Computed values

compound	space group	functional	remark	result	experiment
BeF4Zn	Cmcm	DFT-r2SCAN	-	volume 10.9 Å³/atom	-
S4TaTl3	I-43m	DFT-HSE06	-	calculated band gap 3.23 eV	band gap = 2.6 eV
H in vacancy-containing Pd (c_vac = 8 ppm) subjected to +1.2 GPa at 135 °C	-	PBE with harmonic transition-state theory and trapping	positive pressure is hydrostatic tension	log10 of the permeability in mol/(m s Pa^½) -7.492	-
Cl7FIrPt (001)	C2	r2SCAN+rVV10	-	surface energy 0.13 J/m2	-